Simulation summary

Pb3GeS3Se (Pmmm), on the lattice of SnPb3S3Se by PET-OMAD-S (machine-learned potential) (remark: without LO-TO splitting) → ω_max(Γ) 187 cm^-1